{"formula": "L12 NiPt3", "case": "ε_biax = -1.2% in the (110) plane", "xc": "PBE", "density of states within about 0.4 eV of the Fermi energy [states/eV per atom]": 1.433, "largest atomic spin magnetic moment [μB]": 0.882}